Simulation summary

We ran PBEsol on HSE06 bands + spin-orbit coupling on AuBa2Sb (#225) (+3% biaxial strain in the (001) plane) and found that its μ_n (directional avg., T = 300 K) is 281.2 cm²/(V s), its directionally averaged electron mobility in the plane of the applied strain at T = 300 K is 344.3 cm²/(V s), its out-of-plane component of the electron mobility μ_n under in-plane strain (300 K) is 155.1 cm²/(V s), its p-type carrier mobility at 300 K (orientational average) is 89.27 cm²/(V s), its average hole mobility in the strained plane at 300 K is 67.75 cm²/(V s) and its out-of-plane hole mobility at 300 K (normal to the strain plane) is 132.3 cm²/(V s).

When AsFTe (#156) is calculated with rVV10 (remark: doubtful: it relaxed to a cell whose proportions differ from the given one's by over 8%), the electron effective mass is 0.11 m_e.

When Mg2PbS4Sn (#10) is calculated with HSE06, the E_form is -0.95 eV atom⁻¹.

We ran PET-OMat-S (machine-learned potential) on InAlNSb (P3m1) and found that its E_form is -0.01 eV atom⁻¹.

When MgNiPd2 (#123) is calculated with rVV10, the atomic volume is 14.6 Å³/atom.

We ran HSE06 on ordered Ta0.5Nb0.5Ru2Pt (#139) and found that its E_form is -0.57 eV atom⁻¹.

We ran M06-SX on InAlAsSb (Pmm2) (at 0.5 GPa) and found that its calculated min. direct gap is 0.929 eV.

We ran WC on AsCs2F6Rb (#225) (+1.6% uniaxial strain along [110]) and found that its atomic volume is 21.1 Å³/atom.

We ran HSE06 on Ge2Ti (#180) (remark: without LO-TO splitting) and found that its highest phonon wavenumber at q = 0 (without LO–TO splitting) is 283 cm^-1.

We ran r²SCAN on Al2MgTe4 (#97) and found that its E_form is -0.51 eV atom⁻¹.

We ran PBEsol on V4Mo (R-3m) (at 8 GPa) and found that its DOS near E_F (about ±0.2 eV) is 1.292 states/eV per atom.

We ran TM on InBSb2 (P-4m2) (-2% uniaxial strain along [100]) and found that its DOS near E_F (about ±0.2 eV) is 0.152 states/eV per atom, its ΔE vs. the undeformed cell is 1.531 meV per atom and its stress along the uniaxial loading direction (positive for tension) is -0.964 GPa.